Calculated properties

| Compound | Space group | System | Functional | Remark | Result |
|---|---|---|---|---|---|
| Ir | Fm-3m | free-standing 4.04 nm thick (100) film, 21 atomic layers, 300 K, current along [001] | PBEsol + non-self-consistent spin-orbit coupling on rescaled r2SCAN geometries | not checked against measurements; a lower magnetic state may have been missed | ballistic conductance per unit width 83.2 G₀/nm; ballistic conductance normalised to cross-sectional area 1.60 ×10¹⁵ S/m²; bulk-normalized ballistic conductance per area 0.822; conductivity ratio σ/σ_bulk assuming equal, constant relaxation times 0.673 |
| Ta | Im-3m | free-standing 1.17 nm thick (110) film, 5 atomic layers, with 6.5 Cl atoms/nm² adsorbed in an ordered layer on the top face, 300 K, current along [001] | RPBE on rescaled r2SCAN geometries | not checked against measurements | ballistic conductance per unit width 20.8 G₀/nm; ballistic conductance normalised to cross-sectional area 1.37 ×10¹⁵ S/m²; bulk-normalized ballistic conductance per area 0.785; conductivity ratio σ/σ_bulk assuming equal, constant relaxation times 0.657; G_bal/G_bal,clean along the same crystal direction 0.895 |
| ZrN | Fm-3m | unsupported (110) film with a thickness of 0.65 nm, made, 4 monolayers, 300 K, transport along [001] | r2SCAN | not checked against measurements; magnetic here, unlike the bulk, perhaps spuriously; functionals differ widely on its moments | width-normalised ballistic conductance for a chemical potential shift of -0.2 eV 4.79 G₀/nm; width-normalised ballistic conductance for a chemical potential shift of -0.1 eV 5.58 G₀/nm; width-normalised ballistic conductance for a chemical potential shift of +0.1 eV 6.72 G₀/nm; width-normalised ballistic conductance for a chemical potential shift of +0.2 eV 7.29 G₀/nm |
| CoSi | P213 | unsupported (111) film with a thickness of 1.27 nm, made, asymmetric slab of 20 atomic layers, Co-terminated top surface cut 0.71 Å above the next Si layer, T = 300 K, transport along [10-1] | PBEsol on rescaled r2SCAN geometries | not checked against measurements; functionals differ widely on its moments | ballistic conductance per unit width 3.35 G₀/nm; ballistic conductance normalised to cross-sectional area 0.205 ×10¹⁵ S/m²; bulk-normalized ballistic conductance per area 2.70; conductivity ratio σ/σ_bulk assuming equal, constant relaxation times 1.63; majority-spin fraction of the ballistic conductance 38 % |
| Rh | Fm-3m | unsupported (111) film with a thickness of 1.76 nm, made, 8 layers of atoms, upper face decorated with ordered hydrogen adatoms (8 nm⁻²), J ∥ [1-21], T = 300 K | r2SCAN | not checked against measurements; magnetic here, unlike the bulk, perhaps spuriously; functionals differ widely on its moments | width-normalised ballistic conductance for a chemical potential shift of -0.2 eV 39.2 G₀/nm; width-normalised ballistic conductance for a chemical potential shift of -0.1 eV 38.3 G₀/nm; width-normalised ballistic conductance for a chemical potential shift of +0.1 eV 38.1 G₀/nm; width-normalised ballistic conductance for a chemical potential shift of +0.2 eV 36.8 G₀/nm |
| Cu | Fm-3m | unsupported (100) film with a thickness of 0.72 nm, made, 4 layers of atoms, upper face decorated with ordered oxygen adatoms (7.8 nm⁻²), J ∥ [001], T = 300 K | r2SCAN | not checked against measurements | width-normalised ballistic conductance for a chemical potential shift of -0.2 eV 5.59 G₀/nm; width-normalised ballistic conductance for a chemical potential shift of -0.1 eV 6.22 G₀/nm; width-normalised ballistic conductance for a chemical potential shift of +0.1 eV 7.27 G₀/nm; width-normalised ballistic conductance for a chemical potential shift of +0.2 eV 7.67 G₀/nm |
| AlIr | Pm-3m | unsupported (110) film with a thickness of 4.02 nm, made, 19 monolayers, 300 K, transport along [1-10] | RPBE on rescaled r2SCAN geometries | not checked against measurements | ballistic conductance per unit width 13.8 G₀/nm; ballistic conductance normalised to cross-sectional area 0.262 ×10¹⁵ S/m²; bulk-normalized ballistic conductance per area 0.815; conductivity ratio σ/σ_bulk assuming equal, constant relaxation times 0.621 |
| Pt | Fm-3m | unsupported (111) film with a thickness of 2.94 nm, made, 13 monolayers, 300 K, transport along [10-1] | PBEsol + non-self-consistent spin-orbit coupling | not checked against measurements | ballistic conductance per unit width 58.4 G₀/nm; ballistic conductance normalised to cross-sectional area 1.54 ×10¹⁵ S/m²; bulk-normalized ballistic conductance per area 0.873; conductivity ratio σ/σ_bulk assuming equal, constant relaxation times 0.739 |
| CoSi2 | Fm-3m | free-standing 3.07 nm thick (111) film, 30 atomic layers, both faces Si-terminated and cut 0.77 Å above the next Co layer, 300 K, current along [1-21] | r2SCAN | not checked against measurements | width-normalised ballistic conductance for a chemical potential shift of -0.2 eV 31.2 G₀/nm; width-normalised ballistic conductance for a chemical potential shift of -0.1 eV 30.4 G₀/nm; width-normalised ballistic conductance for a chemical potential shift of +0.1 eV 28.9 G₀/nm; width-normalised ballistic conductance for a chemical potential shift of +0.2 eV 26.9 G₀/nm |
| NiSi | Pnma | unsupported (010) film with a thickness of 1.84 nm, made, 11 layers of atoms, upper face decorated with ordered hydrogen adatoms (3.5 nm⁻²), J ∥ [001], T = 300 K | PBEsol on rescaled r2SCAN geometries | not checked against measurements | ballistic conductance per unit width 8.35 G₀/nm; ballistic conductance normalised to cross-sectional area 0.353 ×10¹⁵ S/m²; bulk-normalized ballistic conductance per area 0.691; conductivity ratio σ/σ_bulk assuming equal, constant relaxation times 0.399; G_bal/G_bal,clean along the same crystal direction 0.765 |
| NiAl | Pm-3m | free-standing 0.2 nm thick (110) film, 1 atomic layer, 300 K, current along [001] | RPBE on rescaled r2SCAN geometries | not checked against measurements | ballistic conductance per unit width 2.29 G₀/nm; ballistic conductance normalised to cross-sectional area 0.861 ×10¹⁵ S/m²; bulk-normalized ballistic conductance per area 0.892; conductivity ratio σ/σ_bulk assuming equal, constant relaxation times 0.482 |
| RuSi | Pm-3m | free-standing 0.21 nm thick (110) film, 1 atomic layer, 300 K, current along [001] | RPBE on rescaled r2SCAN geometries | not checked against measurements | width-normalised ballistic conductance for a chemical potential shift of -0.2 eV 3.05 G₀/nm; width-normalised ballistic conductance for a chemical potential shift of -0.1 eV 3.24 G₀/nm; width-normalised ballistic conductance for a chemical potential shift of +0.1 eV 3.73 G₀/nm; width-normalised ballistic conductance for a chemical potential shift of +0.2 eV 4.03 G₀/nm |
| AlRh | Pm-3m | unsupported (111) film with a thickness of 3.01 nm, made, 35-atomic-layer slab, Al termination on both surfaces, 300 K, current ∥ [10-1] | PBEsol + non-self-consistent spin-orbit coupling on rescaled r2SCAN geometries | not checked against measurements | width-normalised ballistic conductance for a chemical potential shift of -0.2 eV 15.3 G₀/nm; width-normalised ballistic conductance for a chemical potential shift of -0.1 eV 15.9 G₀/nm; width-normalised ballistic conductance for a chemical potential shift of +0.1 eV 14.8 G₀/nm; width-normalised ballistic conductance for a chemical potential shift of +0.2 eV 15.9 G₀/nm |
| AlCo | Pm-3m | unsupported (110) film with a thickness of 1.2 nm, made, 6 layers of atoms, upper face decorated with ordered chlorine adatoms (8.9 nm⁻²), J ∥ [1-10], T = 300 K | PBEsol | not checked against measurements; the adsorbed atoms are so close that they probably repel and overlap | ballistic conductance per unit width 4.96 G₀/nm; ballistic conductance normalised to cross-sectional area 0.321 ×10¹⁵ S/m²; bulk-normalized ballistic conductance per area 0.735; conductivity ratio σ/σ_bulk assuming equal, constant relaxation times 0.397; G_bal/G_bal,clean along the same crystal direction 0.758 |
| Os | P63/mmc | unsupported (11-20) film with a thickness of 1.1 nm, made, 8 monolayers, 300 K, transport along [0001] | PBEsol on rescaled r2SCAN geometries | not checked against measurements; the relaxation wasn't fully converged; functionals differ widely on its moments | width-normalised ballistic conductance for a chemical potential shift of -0.2 eV 13.8 G₀/nm; width-normalised ballistic conductance for a chemical potential shift of -0.1 eV 15.5 G₀/nm; width-normalised ballistic conductance for a chemical potential shift of +0.1 eV 14.7 G₀/nm; width-normalised ballistic conductance for a chemical potential shift of +0.2 eV 13.3 G₀/nm |
| TiN | Fm-3m | unsupported (100) film with a thickness of 0.64 nm, made, 3 layers of atoms, upper face decorated with ordered fluorine adatoms (5.6 nm⁻²), J ∥ [011], T = 300 K | r2SCAN | not checked against measurements | width-normalised ballistic conductance for a chemical potential shift of -0.2 eV 7.46 G₀/nm; width-normalised ballistic conductance for a chemical potential shift of -0.1 eV 7.34 G₀/nm; width-normalised ballistic conductance for a chemical potential shift of +0.1 eV 7.62 G₀/nm; width-normalised ballistic conductance for a chemical potential shift of +0.2 eV 8.90 G₀/nm |